a mean-field microkinetic model on optB88-vdW//rev-vdW-DF2 (worse than guessing on published processes) predicts that AB-type thermal ALD of Ru on Ru(0001) (A = Ru(1,3-butadiene)(PhEt), B = N₂H₄) (doses: 10 Pa for 2 s then 100 Pa for 10 s, with 5 s purges, PhEt: ethylbenzene) (remark: this model missed its lab check; the precursor already loosens a ligand as it lands; the model has no sink for the precursor's carbon, so any that stays limits growth; self-limited growth) has a net Ru growth per cycle (400 °C) of 3.0 atoms/nm².
a mean-field microkinetic model on optB88-vdW//rev-vdW-DF2 (worse than guessing on published processes) predicts that thermal ALD of RuSi on Ru/Si-terminated CsCl-type RuSi(110) from RuH2(PF3)4, then SiH2Cl2 (doses: 10 Pa for 2 s then 100 Pa for 10 s, with 5 s purges) (remark: this model missed its lab check; growth from the precursor alone may be false; some by-products' volatility is assumed; self-limited growth, off the film's composition; the precursor alone deposits more if its residues can form a compound; growth that counts as self-limited may still rise with the dose) has a net Ru growth per cycle (400 °C) of 4.1 atoms/nm² and a net Si growth per cycle (400 °C) of 6.1 atoms/nm².